DFT results

formula & symmetry & system & method & remark & result \\
\hline
amorphous In-Zn-O with In:Zn = 1:5 & - & O atom (bonded to 2 In and 2 Zn; 3.68 Å from the defect) at an O vacancy holding one H (charge -1; as H on metal; the missing O was bonded to 1 In and 3 Zn; nearest metals Zn at 1.9 Å, Zn at 2.0 Å, Zn at 2.1 Å, In at 2.6 Å and Zn at 3.1 Å) & HSE06 on r²SCAN geometries & such values missed their lab check; a learned potential made the glass; metals trap two of the electrons, and in HSE06 such forms are almost never as stable as charge +1 & quadrupole coupling C_Q of ¹⁷O -1.99 MHz \\
AlN(10$\bar{1}$0) with one OH adsorbed at each top-layer Al site and one H at each top-layer N site & - & Al atom (bonded to 2 C and Cl, and to O of the surface) of intact adsorbed AlMe2Cl, adsorbed at a surface density of 1.08 × 10¹⁴ per cm² & HSE06 ΔSCF on r²SCAN+rVV10 geometries & not checked against measurements; the surface is metastable, as it has a lower form & core-level Al 2p3/2 binding-energy shift (relative to Al bonded to 2 C and Cl in gaseous AlMe2Cl) -2.54 eV \\
a-In–Ga–Zn–O with cation ratio In:Ga:Zn = 3:2:1 & - & O atom (bonded to 1 In, 1 Ga and 2 Zn; to 1 In, 1 Ga and 1 Zn without the defect; 3.03 Å from the defect) at interstitial H (charge +1; as a hydroxyl; nearest metals Zn at 2.3 Å, Ga at 2.4 Å, In at 2.6 Å, Ga at 3.0 Å and In at 3.0 Å) & r2SCAN meta-GGA & not checked against measurements; a learned potential made the glass; without the cell's charged background, about 0.2 eV higher per unit of positive charge; with the core hole its sign may differ & initial-state O 1s binding-energy shift (relative to its element's mean in the defect-free film) 0.05 eV; initial-state O 1s binding-energy shift (relative to the same atom without the defect) 0.12 eV \\
monoclinic HfO$_2$ & - & aluminum at the hafnium position adjacent to niobium at the hafnium position (AlHf–NbHf), charge -1, spin 1/2, about C1 symmetry, nucleus: Nb with 7 O at 2.02 to 2.25 Å, part of the defect and with the most spin & PBEsol on HSE06 geometries & transition-metal guests' couplings missed their lab check; the orbital term is left out, and may be large & axial ⁹³Nb hyperfine coupling b (A∥ = a + 2b) 94.3 MHz \\
amorphous Ti$_{42}$Si$_8$N$_{50}$ with one Ti atom replaced by Zr & - & average over sites & PBEsol on r²SCAN geometries & not checked against measurements; a learned potential made the glass & substitution energy (against bulk Zr and bulk Ti) 0.06 eV \\
3C-SiC & F-43m & C on Si's site next to O on C's site, 3C polytype, charge +2, C3v symmetry & PBEsol at r²SCAN's lattice & - & mean distance from C to 3 C neighbours (for the defect's C) 1.517 Å; mean distance from O to 3 Si neighbours (for the defect's O) 1.846 Å \\
hydroxylated α-Al2O3(1-102), with 4.1 terminal OH and 4.1 bridging OH per nm², after adsorbing 4.9 HCl per nm² & - & 1.22 nm² cell & r²SCAN+rVV10 & the starting surface has a lower form & mean Bader charge (added Cl bonded to 1 Al) -0.79 e; mean Cl-Al bond length (added Cl bonded to 1 Al) 2.278 Å \\
pristine anatase TiO$_2$(101) & - & Ga atom (bonded to 3 C, and to O of the surface) of intact adsorbed GaEt3, adsorbed at a surface density of 0.86 × 10¹⁴ per cm² & HSE06 ΔSCF on r²SCAN+rVV10 geometries & its lab check passed, but had no case like this; its calibration, in a metal, may not carry over & core-level Ga 2p3/2 binding energy (from the vacuum level of the adsorbate-free surface, calibrated to one measured line) 1121.27 eV \\
hydroxylated hexagonal La2O3(0001), with 10.0 OH per nm² & - & reaction OH* + aniline → NHPh* + H2O (surface group's replacement), 1.20 nm² cell & r²SCAN+rVV10 & not checked against measurements; a more strongly bound state lies off this path & adsorption energy before reaction (negative if bound) -0.94 eV \\
amorphous Ga-Zn-O with Ga:Zn = 1:2 & - & O atom (bonded to 1 Ga and 3 Zn; 2.92 Å from the defect) at an O vacancy holding one H (charge -1; as H on metal; the missing O was bonded to 2 Ga and 1 Zn; nearest metals Zn at 1.8 Å, Ga at 1.9 Å, Ga at 2.1 Å, Zn at 2.7 Å and Ga at 3.4 Å) & r2SCAN meta-GGA & not checked against measurements; a learned potential made the glass; metals trap two of the electrons, and in HSE06 such forms are almost never as stable as charge +1; without the cell's charged background, about 0.2 eV higher per unit of positive charge; with the core hole its sign may differ & initial-state O 1s binding-energy shift (relative to its element's mean in the defect-free film) 0.19 eV; initial-state O 1s binding-energy shift (relative to the same atom without the defect) -0.26 eV \\
(101) face of α-cristobalite (SiO$_2$) bearing 4.9 single silanols (≡Si–OH) per square nanometre & - & reaction O-Ta(NMe2)2(OH)2* + H2O → O-Ta(NMe2)(OH)3* + HNMe2 (co-reactant's ligand exchange; following O-H* + Ta(NMe2)5 → O-Ta(NMe2)4* + HNMe2 and then O-Ta(NMe2)4* + H2O → O-Ta(NMe2)3(OH)* + HNMe2 and then O-Ta(NMe2)3(OH)* + H2O → O-Ta(NMe2)2(OH)2* + HNMe2; the grafted Ta is bonded to one O and one OH of the surface), 1.63 nm² supercell & r²SCAN+rVV10 & not checked against measurements & adsorption energy before reaction (negative if bound) -0.81 eV; reaction energy (from the separated reactants to the separated products) -0.12 eV; reaction energy (from the separated reactants to the separated products, at the best site found) -0.41 eV; reaction energy (from the separated reactants to the adsorbed products, before desorption) -1.48 eV; desorption energy of the gaseous product 1.36 eV \\
Si$_2$Cl$_6$ on unpassivated GaN(10$\bar{1}$0) & - & coverage 1.01 per nm², reacted: split into Si2Cl4 (on Ga and N) and 2 × Cl (on Ga), 2 Si-Cl bonds opened & rev-vdW-DF2//r²SCAN+rVV10 & not checked against measurements; other products may be lower & reactive adsorption energy from the gas (negative if exothermic) -4.65 eV \\
MoF6 adsorbed on bare Cu(100) & - & coverage 0.99 per nm², intact & r²SCAN+rVV10 & - & deformation energy of the surface 0.08 eV; deformation energy of the adsorbate 1.36 eV; interaction energy of the deformed adsorbate and surface -3.40 eV; nonlocal dispersion term of the adsorption energy -0.33 eV \\
cleavage of the V–O bond by aqueous F⁻ in the VO(OH)$_2$-OVO(OH)$_2$ cluster model of V$_2$O$_5$ & - & 3 additional explicit H₂O, etchant at 1 mol L⁻¹, path starting with binding of the new group at the metal center & PBE0-D3(BJ)/SMD//B3LYP-D4 & this method missed its lab check; the vibrations don't confirm a saddle; the metal has fewer neighbors than in many solids, so may react far more easily than its film; the metal may hold too few waters; ωB97M-V's barriers on metals are below measured ones; forms with a further bridge, which can be much lower, were left out & Gibbs energy barrier at 25 °C (largest rise from the reactants or any minimum reached first) 57.0 kJ/mol; log10 of the Eyring rate per bond in s⁻¹ (25 °C, 1 mol/L of etchant) 2.8 \\
cubic IrAl & Pm$\bar{3}$m & vacancy-mediated sodium diffusion, occupying the Al lattice site, associated with a missing Al atom & r2SCAN meta-GGA & - & Bader charge of Na (in the lowest state) 0.76 e; magnetic moment of Na (in the lowest state) 0 μB; relaxation volume (in the lowest state) -5.4 Å³; shortest Na-Ir distance (in the lowest state) 2.67 Å; shortest Na-Al distance (in the lowest state) 2.95 Å \\
monoclinic As$_2$Se$_3$ & C2/m & gadolinium at the arsenic position (GdAs), 4i lattice site, nearest-neighbour shell of 6 Se atoms, mean separation 2.68 Å & DD-RSH-CAM & this charge state isn't settled & distance from the Gd atom to its nearest neighbour, Se (charge 0) 2.83 Å; displacement of the Gd atom from the lattice site (charge 0) 0.21 Å; distance from the Gd atom to its nearest neighbour, Se (charge -2) 2.82 Å; displacement of the Gd atom from the lattice site (charge -2) 0.22 Å \\
rock salt MgO & - & titanium at the magnesium position (TiMg), charge 0, spin 1, about C2h symmetry, nucleus: Ti with 6 O at 2.14 to 2.19 Å, part of the defect and with the most spin & PBEsol on HSE06 geometries & - & net spin on the atom (in its Voronoi cell) 1.597 electrons \\
a-In–Ga–Zn–O with cation ratio In:Ga:Zn = 1:4:1 & - & Ga atom (bonded to 4 O; 3.94 Å from the defect) at an O vacancy holding one H (charge -1; as H on metal; the missing O was bonded to 3 Ga; nearest metals Ga at 1.7 Å, Ga at 1.7 Å, Ga at 1.7 Å, Ga at 3.5 Å and Ga at 3.7 Å) & r2SCAN meta-GGA & such values missed their lab check; a learned potential made the glass; metals trap two of the electrons, and in HSE06 such forms are almost never as stable as charge +1; the sign means little, as η is near 1 & quadrupole coupling C_Q of ⁷¹Ga -14.5 MHz; field-gradient asymmetry η 0.99 \\
MgZn3Se4 & P-43m & Pd on Mg's site, an ordered alloy, with the pure elements as reservoirs & r²SCAN with HSE06 band edges & not checked against measurements & formation energy with Fermi level in mid gap 3.71 eV; most stable charge with Fermi level in mid gap 0.00 e \\
bixbyite In2O3 & Ia-3 & Mg on In's site next to a vacancy of In, on the In site with 6 O neighbours at a mean 2.18 Å and the In site with 6 O neighbours at a mean 2.19 Å, net spin 2 μB at charge 0 and 1 μB at charge -1 & HSE06 hybrid DFT & such energies were too low in their lab check & vertical photoionization energy (electron release from charge -1) 2.31 eV \\
N dangling bond (backed by two Si) with O in place of the N near the interface of Si$_3$N$_4$ on the polar faces of Al$_{0.25}$Ga$_{0.75}$N & - & depth 1.8 Å in a-Si$_3$N$_4$ from interface 2 with the N face (000$\bar{1}$) of Al$_{0.25}$Ga$_{0.75}$N & TASK & one site in one model; shallow levels aren't counted; the defect moves or rebonds away from this site & stable charge with the Fermi level at the VBM of Al0.25Ga0.75N 0.00 e; stable charge with the Fermi level at the CBM of Al0.25Ga0.75N -2 e \\
amorphous Ga-Zn-O with Ga:Zn = 2:1 & - & O atom (bonded to 2 Ga and 1 Zn; 3.54 Å from the defect) at interstitial H (charge +1; as a hydroxyl; nearest metals Ga at 2.3 Å, Zn at 2.5 Å, Zn at 2.5 Å, Ga at 2.9 Å and Ga at 3.1 Å) & r2SCAN meta-GGA & such values missed their lab check; a learned potential made the glass & quadrupole coupling C_Q of ¹⁷O 5.27 MHz; field-gradient asymmetry η 0.23 \\
rock-salt CaO with 4 Be for Ca in 16 formula units & - & one quasi-random cell, stress-free, space group P1, pseudocubic axes a ≤ b ≤ c, single domain at 0 K and fixed strain & r²SCAN+rVV10 with PBEsol's Born charges and ε∞ & not checked against measurements & permittivity between fields of ±1 MV/cm (along b) 11.2; polarization induced by 1 MV/cm (along b) 0.90 μC/cm²; energy density stored at 1 MV/cm (along b) 0.45 J/cm³ \\
clean Ta(110) & - & ordered monolayer of the amine C8H19N (R-NH2 → RNH2*, R = octyl), molecular coverage 3.72 nm⁻², 2 per periodic cell & r²SCAN+rVV10 on rev-vdW-DF2 geometries & not checked against measurements & reaction energy per molecule (from the uncoated surface and the gas, negative if favourable) -1.73 eV; work function of the uncoated surface 5.01 eV \\